{"compound": "Ti3Al2O", "space_group": "P4132", "method": "r2SCAN", "volume [Å³ per atom]": 13.6}
{"compound": "W2IrN", "space_group": "P-6m2", "method": "r2SCAN", "volume [Å³ per atom]": 12.6}
{"compound": "monoclinic LuS2", "space_group": "P21/c", "method": "vdW-DF3-opt2", "volume [Å³ per atom]": 18.8}
{"compound": "hexagonal Na2Ba2O", "space_group": "P63/mmc", "method": "r2SCAN", "volume [Å³ per atom]": 41.6}
{"compound": "trigonal Lu2O2Te", "space_group": "P-3m1", "method": "r2SCAN", "volume [Å³ per atom]": 17.8}
{"compound": "monoclinic Cs3NiO3", "space_group": "P21/c", "method": "r2SCAN+U", "volume [Å³ per atom]": 23.6}
{"compound": "Zr5Ni4P4", "space_group": "I4/m", "method": "r2SCAN", "volume [Å³ per atom]": 14.8}
{"compound": "Cs6Rb2AuTl6In5", "space_group": "R-3c", "method": "r2SCAN+rVV10", "volume [Å³ per atom]": 41.9}
{"compound": "hexagonal ScW2C3", "space_group": "P-6m2", "method": "PBEsol", "volume [Å³ per atom]": 10.6}
{"compound": "rhombohedral Pb2TeI2", "space_group": "R-3m", "method": "r2SCAN+rVV10", "volume [Å³ per atom]": 39.1}
{"compound": "KSbS2", "space_group": "C2/c", "method": "r2SCAN+rVV10", "volume [Å³ per atom]": 26.5}
{"compound": "TiNb2WO8", "space_group": "C2/m", "method": "optB86b-vdW", "volume [Å³ per atom]": 11.4}
{"compound": "trigonal Mg2BeTa6O11", "space_group": "P3m1", "method": "r2SCAN", "volume [Å³ per atom]": 11.3}
{"compound": "orthorhombic ScTi2N3", "space_group": "Immm", "method": "r2SCAN", "volume [Å³ per atom]": 10.0}
{"compound": "trigonal Ba3Sc2IrO9", "space_group": "P-3m1", "method": "r2SCAN", "volume [Å³ per atom]": 13.9}
{"compound": "orthorhombic LiZnTaO4", "space_group": "Imma", "method": "r2SCANh", "volume [Å³ per atom]": 10.9}